Calculated properties

HSEsol predicts that BaOTeZn [P63mc, No. 186] has a total magnetic moment per atom of 0.00 μB per atom.
DFT-r2SCAN gives CaLaYO4 [Pnma] a total magnetic moment per atom of 0.00 μB per atom.
HSE06+D3 predicts that BeI2 [Ibam] has a total magnetic moment per atom of 0.00 μB per atom.
DFT-r2SCAN predicts that hafnium germanide (HfGe) [Pnma, No. 62] has a total magnetic moment per atom of 0.00 μB per atom.
r²SCAN+rVV10 predicts that silver cadmium telluride (AgCd3Te4) [I-42m, No. 121] has a total magnetic moment per atom of 0.00 μB per atom.
r²SCAN+rVV10 predicts that zirconium indium nitride (Zr3In2N2) [P-3m1, No. 164] has a total magnetic moment per atom of 0.00 μB per atom.
DFT-r2SCAN gives GeMo15O56RuZn7 [P1, No. 1] (remark: the magnetic order is undecided) a total magnetic moment per atom of 0.03 μB per atom.
SCAN predicts that Ac2GeMgO6 [R-3, No. 148] has a total magnetic moment per atom of 0.00 μB per atom.
DFT-r2SCAN predicts that chromium titanium oxide (CrTi2O6) [Cmmm, No. 65] (remark: the magnetic order is undecided) has a total magnetic moment per atom of 0.22 μB per atom.
r²SCAN+rVV10 predicts that CaMg3In2 intermetallic [C2/m, No. 12] has a total magnetic moment per atom of 0.00 μB per atom.
r²SCAN+rVV10 gives barium tungsten oxide (BaW2O7) [P-3, No. 147] a total magnetic moment per atom of 0.00 μB per atom.
DFT-r2SCAN predicts that La4GaIr3O12 [P-1] has a total magnetic moment per atom of 0.00 μB per atom.
r²SCAN+rVV10 predicts that Li3Mg2Al7Sb4Te8 [P1] has a total magnetic moment per atom of 0.00 μB per atom.
DFT-r2SCAN gives PdAg2 intermetallic [C2/m, No. 12] a total magnetic moment per atom of 0.00 μB per atom.
r²SCAN+rVV10 gives NiAs-type CrSb [P63/mmc] a total magnetic moment per atom of 0.00 μB per atom.
DFT-r2SCAN gives yttrium zirconium nitride (YZr3N5) [Cm, No. 8] a total magnetic moment per atom of 0.00 μB per atom.